Computed values

crystal & symmetry & theory & result \\
\hline
SrAu$_2$Bi$_3$ & C2/m & r²SCAN+rVV10 & plasma frequency 3.53 eV; rms Fermi velocity 4.81 ×10⁵ m/s; resistivity times mean free path 20.9 ×10⁻¹⁶ Ω m²; lowest plasma frequency 2.86 eV; highest plasma frequency 3.89 eV; resistivity times mean free path along best axis 18.2 ×10⁻¹⁶ Ω m² \\
La$_6$Ru$_3$Te & P2$_1$/m & r²SCAN & plasma frequency 1.82 eV; rms Fermi velocity 2.85 ×10⁵ m/s; resistivity times mean free path 45.0 ×10⁻¹⁶ Ω m²; lowest plasma frequency 1.42 eV; highest plasma frequency 2.25 eV; resistivity times mean free path along best axis 31.6 ×10⁻¹⁶ Ω m² \\
YScPtCu & Amm2 & r²SCAN & plasma frequency 3.79 eV; rms Fermi velocity 4.20 ×10⁵ m/s; resistivity times mean free path 15.8 ×10⁻¹⁶ Ω m²; lowest plasma frequency 3.10 eV; highest plasma frequency 4.17 eV; resistivity times mean free path along best axis 13.2 ×10⁻¹⁶ Ω m² \\
CaRh4P2 & P42/mnm & r²SCAN & plasma frequency 4.22 eV; rms Fermi velocity 4.89 ×10⁵ m/s; resistivity times mean free path 13.9 ×10⁻¹⁶ Ω m²; lowest plasma frequency 3.26 eV; highest plasma frequency 5.67 eV; resistivity times mean free path along best axis 7.79 ×10⁻¹⁶ Ω m² \\
YMg15 & P-6m2 & r²SCAN & plasma frequency 4.25 eV; rms Fermi velocity 6.09 ×10⁵ m/s; resistivity times mean free path 18.7 ×10⁻¹⁶ Ω m²; lowest plasma frequency 2.94 eV; highest plasma frequency 4.77 eV; resistivity times mean free path along best axis 15.3 ×10⁻¹⁶ Ω m² \\
HfZr$_2$Ni$_2$Pd$_2$As$_4$ & Pm & r²SCAN & plasma frequency 0.98 eV; rms Fermi velocity 2.36 ×10⁵ m/s; resistivity times mean free path 131 ×10⁻¹⁶ Ω m²; lowest plasma frequency 0.72 eV; highest plasma frequency 1.09 eV; resistivity times mean free path along best axis 99.2 ×10⁻¹⁶ Ω m² \\
BaAuAs$_2$ & Cmcm & r²SCAN+rVV10 & plasma frequency 4.71 eV; rms Fermi velocity 7.46 ×10⁵ m/s; resistivity times mean free path 17.8 ×10⁻¹⁶ Ω m²; lowest plasma frequency 1.72 eV; highest plasma frequency 6.34 eV; resistivity times mean free path along best axis 10.4 ×10⁻¹⁶ Ω m² \\
Zr7As4 & C2/m & r²SCAN & plasma frequency 2.05 eV; rms Fermi velocity 2.27 ×10⁵ m/s; resistivity times mean free path 29.1 ×10⁻¹⁶ Ω m²; lowest plasma frequency 1.57 eV; highest plasma frequency 2.63 eV; resistivity times mean free path along best axis 19.0 ×10⁻¹⁶ Ω m² \\
Sr$_4$GaSn & C2/c & r²SCAN & plasma frequency 1.94 eV; rms Fermi velocity 4.68 ×10⁵ m/s; resistivity times mean free path 79.3 ×10⁻¹⁶ Ω m²; lowest plasma frequency 0.67 eV; highest plasma frequency 3.15 eV; resistivity times mean free path along best axis 37.1 ×10⁻¹⁶ Ω m² \\
IrPd2Pt & P4mm & r²SCAN & plasma frequency 5.85 eV; rms Fermi velocity 3.65 ×10⁵ m/s; resistivity times mean free path 6.17 ×10⁻¹⁶ Ω m²; lowest plasma frequency 5.36 eV; highest plasma frequency 6.07 eV; resistivity times mean free path along best axis 5.72 ×10⁻¹⁶ Ω m² \\
Sc5Hf5Sn6 & Amm2 & r²SCAN & plasma frequency 1.79 eV; rms Fermi velocity 2.36 ×10⁵ m/s; resistivity times mean free path 38.1 ×10⁻¹⁶ Ω m²; lowest plasma frequency 1.49 eV; highest plasma frequency 2.22 eV; resistivity times mean free path along best axis 25.6 ×10⁻¹⁶ Ω m² \\
TaPd$_4$Zn$_5$ & P4/mmm & r²SCAN & plasma frequency 5.17 eV; rms Fermi velocity 7.00 ×10⁵ m/s; resistivity times mean free path 13.6 ×10⁻¹⁶ Ω m²; lowest plasma frequency 5.01 eV; highest plasma frequency 5.47 eV; resistivity times mean free path along best axis 12.4 ×10⁻¹⁶ Ω m² \\
Mg2HfRh4Sn & P4/mmm & r²SCAN & plasma frequency 3.54 eV; rms Fermi velocity 5.44 ×10⁵ m/s; resistivity times mean free path 25.0 ×10⁻¹⁶ Ω m²; lowest plasma frequency 3.39 eV; highest plasma frequency 3.61 eV; resistivity times mean free path along best axis 24.8 ×10⁻¹⁶ Ω m² \\
Y8AgGe3Te4 & R-3m & r²SCAN+rVV10 & plasma frequency 2.06 eV; rms Fermi velocity 3.17 ×10⁵ m/s; resistivity times mean free path 38.7 ×10⁻¹⁶ Ω m²; lowest plasma frequency 1.95 eV; highest plasma frequency 2.25 eV; resistivity times mean free path along best axis 32.3 ×10⁻¹⁶ Ω m² \\
Ba$_2$EuReO$_6$ & I4/m & r²SCAN & plasma frequency 1.42 eV; rms Fermi velocity 1.58 ×10⁵ m/s; resistivity times mean free path 40.3 ×10⁻¹⁶ Ω m²; lowest plasma frequency 1.34 eV; highest plasma frequency 1.57 eV; resistivity times mean free path along best axis 31.5 ×10⁻¹⁶ Ω m² \\
Ba$_8$IrPd$_3$ & C222 & r²SCAN & plasma frequency 1.80 eV; rms Fermi velocity 3.08 ×10⁵ m/s; resistivity times mean free path 50.1 ×10⁻¹⁶ Ω m²; lowest plasma frequency 1.60 eV; highest plasma frequency 1.96 eV; resistivity times mean free path along best axis 42.4 ×10⁻¹⁶ Ω m² \\
YZrRu & P-62m & r²SCAN & plasma frequency 2.36 eV; rms Fermi velocity 2.09 ×10⁵ m/s; resistivity times mean free path 19.8 ×10⁻¹⁶ Ω m²; lowest plasma frequency 2.18 eV; highest plasma frequency 2.70 eV; resistivity times mean free path along best axis 15.8 ×10⁻¹⁶ Ω m² \\
LaY$_2$RhAl$_3$Si$_2$ & Amm2 & r²SCAN & plasma frequency 2.62 eV; rms Fermi velocity 4.35 ×10⁵ m/s; resistivity times mean free path 32.4 ×10⁻¹⁶ Ω m²; lowest plasma frequency 2.39 eV; highest plasma frequency 2.99 eV; resistivity times mean free path along best axis 23.2 ×10⁻¹⁶ Ω m² \\
La$_2$Au$_2$Ge$_3$ & Cmcm & r²SCAN & plasma frequency 2.67 eV; rms Fermi velocity 4.97 ×10⁵ m/s; resistivity times mean free path 36.3 ×10⁻¹⁶ Ω m²; lowest plasma frequency 2.10 eV; highest plasma frequency 3.25 eV; resistivity times mean free path along best axis 25.1 ×10⁻¹⁶ Ω m² \\
ScHf$_2$Ni$_4$Si$_4$ & Immm & r²SCAN & plasma frequency 2.45 eV; rms Fermi velocity 2.29 ×10⁵ m/s; resistivity times mean free path 23.3 ×10⁻¹⁶ Ω m²; lowest plasma frequency 1.84 eV; highest plasma frequency 2.73 eV; resistivity times mean free path along best axis 18.4 ×10⁻¹⁶ Ω m² \\
ScIr$_5$Ga$_4$ & P4/mmm & r²SCAN & plasma frequency 4.96 eV; rms Fermi velocity 7.41 ×10⁵ m/s; resistivity times mean free path 16.5 ×10⁻¹⁶ Ω m²; lowest plasma frequency 4.45 eV; highest plasma frequency 5.20 eV; resistivity times mean free path along best axis 15.3 ×10⁻¹⁶ Ω m² \\
CoNiPt$_6$ & P4/mmm & r²SCAN & plasma frequency 5.88 eV; rms Fermi velocity 4.05 ×10⁵ m/s; resistivity times mean free path 6.86 ×10⁻¹⁶ Ω m²; lowest plasma frequency 5.73 eV; highest plasma frequency 5.96 eV; resistivity times mean free path along best axis 6.62 ×10⁻¹⁶ Ω m² \\
YTa3C4 & Cmmm & r²SCAN & plasma frequency 5.47 eV; rms Fermi velocity 7.05 ×10⁵ m/s; resistivity times mean free path 12.2 ×10⁻¹⁶ Ω m²; lowest plasma frequency 5.12 eV; highest plasma frequency 5.72 eV; resistivity times mean free path along best axis 11.4 ×10⁻¹⁶ Ω m² \\
BaAg2Sb2 & P4/nmm & r²SCAN+rVV10 & plasma frequency 4.17 eV; rms Fermi velocity 7.30 ×10⁵ m/s; resistivity times mean free path 22.5 ×10⁻¹⁶ Ω m²; lowest plasma frequency 1.98 eV; highest plasma frequency 4.91 eV; resistivity times mean free path along best axis 16.7 ×10⁻¹⁶ Ω m² \\
Pa$_4$VO$_{10}$ & R-3m & r²SCAN & plasma frequency 1.63 eV; rms Fermi velocity 1.48 ×10⁵ m/s; resistivity times mean free path 29.4 ×10⁻¹⁶ Ω m²; lowest plasma frequency 0.59 eV; highest plasma frequency 1.96 eV; resistivity times mean free path along best axis 20.8 ×10⁻¹⁶ Ω m² \\
Y3Zn4Ga4 & Immm & r²SCAN & plasma frequency 3.18 eV; rms Fermi velocity 5.81 ×10⁵ m/s; resistivity times mean free path 31.0 ×10⁻¹⁶ Ω m²; lowest plasma frequency 2.74 eV; highest plasma frequency 3.85 eV; resistivity times mean free path along best axis 22.4 ×10⁻¹⁶ Ω m² \\
ZnGa$_8$Al$_5$ & I-4 & r²SCAN & plasma frequency 5.33 eV; rms Fermi velocity 7.42 ×10⁵ m/s; resistivity times mean free path 13.8 ×10⁻¹⁶ Ω m²; lowest plasma frequency 5.23 eV; highest plasma frequency 5.52 eV; resistivity times mean free path along best axis 13.1 ×10⁻¹⁶ Ω m² \\
Ba2GaSn6 & Fm-3m & r²SCAN & plasma frequency 3.19 eV; rms Fermi velocity 5.18 ×10⁵ m/s; resistivity times mean free path 26.9 ×10⁻¹⁶ Ω m² \\
Mn$_6$Ni$_{16}$P$_7$ & Fm-3m & r²SCAN & plasma frequency 1.33 eV; rms Fermi velocity 1.88 ×10⁵ m/s; resistivity times mean free path 58.3 ×10⁻¹⁶ Ω m² \\
In3Ga4Sn & Pmmn & r²SCAN & plasma frequency 6.43 eV; rms Fermi velocity 9.32 ×10⁵ m/s; resistivity times mean free path 11.9 ×10⁻¹⁶ Ω m²; lowest plasma frequency 5.32 eV; highest plasma frequency 7.38 eV; resistivity times mean free path along best axis 9.41 ×10⁻¹⁶ Ω m² \\
Zr$_2$Co$_5$B$_4$ & Fmmm & r²SCAN & plasma frequency 3.18 eV; rms Fermi velocity 3.12 ×10⁵ m/s; resistivity times mean free path 16.7 ×10⁻¹⁶ Ω m²; lowest plasma frequency 2.91 eV; highest plasma frequency 3.43 eV; resistivity times mean free path along best axis 15.5 ×10⁻¹⁶ Ω m² \\
Ca$_2$Pd$_5$Ga$_5$ & Pmmm & r²SCAN & plasma frequency 4.69 eV; rms Fermi velocity 6.37 ×10⁵ m/s; resistivity times mean free path 15.7 ×10⁻¹⁶ Ω m²; lowest plasma frequency 4.09 eV; highest plasma frequency 5.41 eV; resistivity times mean free path along best axis 12.9 ×10⁻¹⁶ Ω m² \\